Calculated properties

A Zn atom (bonded to 4 O; 2.79 Å from the defect) at interstitial H (charge -1; as H on metal; nearest metals Ga at 1.7 Å, Zn at 1.7 Å, Zn at 2.8 Å, Ga at 3.1 Å and Zn at 3.2 Å) in non-crystalline InGaZnO4 was studied in HSE06 on r2SCAN geometries (remark: such values missed their lab check; a learned potential made the glass; usually not the lowest form at this charge), where its ⁶⁷Zn quadrupolar coupling constant C_Q equals -22.5 MHz.